Relaxed structures from a DFT study of BCl3 adsorbed on bare TaC(100)

They can include metastable forms and reference structures, such as a clean host or a free molecule. Learned potentials proposed many of the starting structures, and made any amorphous part.

A slab (BC52Cl3Ta52), relaxed in rev-vdW-DF2 with the first 52 atoms held:
108
Lattice="11.3795 0 0 0 11.3795 0 0 0 28.0616" pbc="T T F"
C 0 0 5.011
Ta 2.189 0.438 5.011
C 4.377 0.875 5.011
Ta 6.565 1.313 5.011
C 8.753 1.751 5.011
Ta 10.942 2.189 5.011
C 1.751 2.626 5.011
Ta 3.939 3.064 5.011
C 6.128 3.502 5.011
Ta 8.316 3.939 5.011
C 10.504 4.377 5.011
Ta 1.313 4.815 5.011
C 3.502 5.253 5.011
Ta 5.69 5.69 5.011
C 7.878 6.128 5.011
Ta 10.066 6.565 5.011
C 0.875 7.002 5.011
Ta 3.064 7.44 5.011
C 5.253 7.878 5.011
Ta 7.44 8.316 5.011
C 9.629 8.753 5.011
Ta 0.438 9.191 5.011
C 2.626 9.629 5.011
Ta 4.815 10.066 5.011
C 7.002 10.504 5.011
Ta 9.191 10.942 5.011
Ta 0 0 7.243
C 2.189 0.438 7.243
Ta 4.377 0.875 7.243
C 6.565 1.313 7.243
Ta 8.753 1.751 7.243
C 10.942 2.189 7.243
Ta 1.751 2.626 7.243
C 3.939 3.064 7.243
Ta 6.128 3.502 7.243
C 8.316 3.939 7.243
Ta 10.504 4.377 7.243
C 1.313 4.815 7.243
Ta 3.502 5.253 7.243
C 5.69 5.69 7.243
Ta 7.878 6.128 7.243
C 10.066 6.565 7.243
Ta 0.875 7.002 7.243
C 3.064 7.44 7.243
Ta 5.253 7.878 7.243
C 7.44 8.316 7.243
Ta 9.629 8.753 7.243
C 0.438 9.191 7.243
Ta 2.626 9.629 7.243
C 4.815 10.066 7.243
Ta 7.002 10.504 7.243
C 9.191 10.942 7.243
Ta 2.17 0.429 9.418
Ta 6.568 1.319 9.403
Ta 10.95 2.165 9.428
Ta 3.944 3.063 9.405
Ta 8.314 3.94 9.404
Ta 1.308 4.835 9.43
Ta 5.687 5.685 9.405
Ta 10.083 6.601 9.436
Ta 3.037 7.434 9.416
Ta 7.467 8.323 9.423
Ta 4.81 10.066 9.414
Ta 9.221 10.922 9.438
C 4.373 0.874 9.49
C 8.758 1.747 9.495
C 1.752 2.631 9.489
C 6.13 3.502 9.491
C 10.502 4.378 9.493
C 3.5 5.251 9.491
C 7.882 6.128 9.49
C 0.871 7.008 9.485
C 5.251 7.877 9.489
C 9.625 8.756 9.459
Ta 0.409 9.185 9.495
C 2.621 9.624 9.485
C 7.005 10.508 9.489
C 0.005 11.372 9.485
Ta 0.006 0.089 11.614
Ta 4.376 0.891 11.559
Ta 8.741 1.755 11.566
Ta 1.766 2.653 11.561
Ta 6.129 3.498 11.562
Ta 10.493 4.359 11.565
Ta 3.526 5.245 11.561
Ta 7.869 6.104 11.558
Ta 0.901 6.919 11.615
Ta 5.266 7.868 11.557
Ta 9.54 8.741 11.614
Ta 2.695 9.635 11.555
Ta 6.976 10.522 11.559
C 2.207 0.44 11.692
C 6.568 1.316 11.735
C 3.945 3.06 11.736
C 8.314 3.942 11.735
C 5.688 5.689 11.738
C 10.061 6.552 11.708
C 3.077 7.44 11.691
C 7.424 8.314 11.73
C 9.183 10.957 11.708
C 10.945 2.197 11.767
C 1.321 4.807 11.768
C 4.813 10.066 11.751
C 0.429 9.19 11.903
B 0.196 9.143 13.462
Cl 9.715 8.774 14.156
Cl 1.14 7.689 14.275
Cl 0.516 10.845 14.277

A slab (BC52Cl3Ta52), relaxed in vdW-DF2 with the first 52 atoms held:
108
Lattice="11.6168 0 0 0 11.6168 0 0 0 28.6468" pbc="T T F"
C 0 0 5.116
Ta 2.235 0.447 5.116
C 4.468 0.893 5.116
Ta 6.702 1.34 5.116
C 8.936 1.787 5.116
Ta 11.17 2.235 5.116
C 1.787 2.68 5.116
Ta 4.021 3.128 5.116
C 6.255 3.575 5.116
Ta 8.49 4.021 5.116
C 10.723 4.468 5.116
Ta 1.34 4.915 5.116
C 3.575 5.362 5.116
Ta 5.808 5.808 5.116
C 8.043 6.255 5.116
Ta 10.276 6.702 5.116
C 0.893 7.148 5.116
Ta 3.128 7.596 5.116
C 5.362 8.043 5.116
Ta 7.596 8.49 5.116
C 9.83 8.936 5.116
Ta 0.447 9.383 5.116
C 2.68 9.83 5.116
Ta 4.915 10.276 5.116
C 7.148 10.723 5.116
Ta 9.383 11.17 5.116
Ta 0 0 7.394
C 2.235 0.447 7.394
Ta 4.468 0.893 7.394
C 6.702 1.34 7.394
Ta 8.936 1.787 7.394
C 11.17 2.235 7.394
Ta 1.787 2.68 7.394
C 4.021 3.128 7.394
Ta 6.255 3.575 7.394
C 8.49 4.021 7.394
Ta 10.723 4.468 7.394
C 1.34 4.915 7.394
Ta 3.575 5.362 7.394
C 5.808 5.808 7.394
Ta 8.043 6.255 7.394
C 10.276 6.702 7.394
Ta 0.893 7.148 7.394
C 3.128 7.596 7.394
Ta 5.362 8.043 7.394
C 7.596 8.49 7.394
Ta 9.83 8.936 7.394
C 0.447 9.383 7.394
Ta 2.68 9.83 7.394
C 4.915 10.276 7.394
Ta 7.148 10.723 7.394
C 9.383 11.17 7.394
Ta 2.21 0.402 9.626
Ta 6.706 1.357 9.583
Ta 11.18 2.203 9.61
Ta 4.035 3.127 9.583
Ta 8.481 4.028 9.58
Ta 1.337 4.938 9.61
Ta 5.805 5.792 9.585
Ta 10.303 6.777 9.639
Ta 3.078 7.616 9.624
Ta 7.639 8.499 9.601
Ta 4.919 10.28 9.579
Ta 9.437 11.117 9.642
C 4.465 0.893 9.706
C 8.941 1.782 9.71
C 1.793 2.683 9.702
C 6.259 3.575 9.707
C 10.72 4.468 9.703
C 3.574 5.367 9.706
C 8.052 6.256 9.703
C 0.889 7.159 9.715
C 5.367 8.041 9.697
C 9.837 8.94 9.732
C 2.684 9.825 9.7
C 7.161 10.732 9.701
C 0.008 11.606 9.713
Ta 0.436 9.383 9.84
Ta 4.471 0.918 11.806
Ta 8.906 1.801 11.804
Ta 1.821 2.715 11.799
Ta 6.254 3.569 11.808
Ta 10.705 4.426 11.798
Ta 3.615 5.365 11.803
Ta 8.037 6.205 11.799
Ta 5.393 8.029 11.79
Ta 7.12 10.768 11.797
Ta 11.591 0.145 11.891
C 2.264 0.467 11.932
Ta 0.894 6.998 11.893
C 3.157 7.58 11.929
C 7.568 8.484 11.914
Ta 2.808 9.84 11.867
C 6.709 1.346 11.979
C 11.167 2.255 12.012
C 4.03 3.123 11.977
C 8.487 4.024 11.977
C 1.349 4.897 12.011
C 5.809 5.808 11.98
C 10.266 6.692 11.966
C 0.46 9.386 12.034
C 4.94 10.279 11.993
C 9.378 11.184 11.968
Ta 9.666 8.916 12.075
B 1 9.491 13.468
Cl 1.078 7.871 14.509
Cl 9.415 8.864 14.503
Cl 0.465 11.014 14.513
